gaseous YF (name: yttrium monofluoride) was studied in ωB97M-V without VV10//ωB97X-D3(BJ), where its dipole moment equals 2.02 D. gaseous Sb(nPr)Cl2 was studied in PBE0-D3(BJ), where its dipole moment equals 3.46 D, its HOMO energy equals -7.37 eV, its computed HOMO-LUMO gap equals 5.84 eV, its zero-point energy equals 252.0 kJ/mol, its standard entropy at 298 K equals 411 J/(mol K) and its harmonic wavenumber of the strongest infrared band equals 351 cm-1. Within PBE0-D3(BJ), gaseous NbH5 is found to have a dipole moment of 1.55 D, a HOMO energy of -8.30 eV, a computed HOMO-LUMO gap of 5.17 eV, a zero-point energy of 82.9 kJ/mol, a standard entropy at 298 K of 260 J/(mol K) and a harmonic wavenumber of the strongest infrared band of 1785 cm-1. Within ωB97X-D3(BJ), gaseous Si(O)(OSiH3)2 is found to have a dipole moment of 2.97 D. gaseous ZnMeEt was studied in PBE0-D3(BJ), where its dipole moment equals 0.12 D, its HOMO energy equals -6.81 eV, its computed HOMO-LUMO gap equals 6.48 eV, its zero-point energy equals 261.3 kJ/mol, its standard entropy at 298 K equals 348 J/(mol K) and its harmonic wavenumber of the strongest infrared band equals 3026 cm-1. gaseous WH(BH2O)Cl4 was studied in ωB97X-D3(BJ) (remark: a species has a lower, rearranged form), where its dipole moment equals 2.28 D. Within ωB97M-V without VV10//ωB97X-D3(BJ), gaseous Ti(SH)2 (name: bis(sulfanyl)titanium) is found to have a dipole moment of 3.62 D. Within scalar-relativistic r2SCAN, the C–Bi pair (neutral atoms, isolated) (lowest electronic state found, positive if the Bi end is positive) is found to have a dipole moment (1.8 Å apart) of 2.33 D and a dipole moment (2 Å apart) of 2.35 D. Within ωB97M-V without VV10//ωB97X-D3(BJ), gaseous CH3C≡CH (name: propyne) is found to have a dipole moment of 0.81 D and a mean static electronic polarizability of 5.44 Å³. Within ωB97X-D3(BJ), gaseous NbH(CH3O)4 is found to have a dipole moment of 1.81 D. an isolated pair of neutral Rh and Pb atoms (lowest electronic state found, positive if the Pb end is positive) was studied in scalar-relativistic r2SCAN, where its dipole moment (0.4 Å apart) equals -0.47 D, its dipole moment (0.45 Å apart) equals -3.48 D, its dipole moment (0.5 Å apart) equals -0.71 D, its dipole moment (0.6 Å apart) equals 2.71 D, its dipole moment (0.7 Å apart) equals 3.00 D and its dipole moment (0.8 Å apart) equals 2.34 D. gaseous MoCl2(NH2) (name: amidodichloromolybdenum) was studied in ωB97M-V without VV10//ωB97X-D3(BJ), where its dipole moment equals 3.54 D.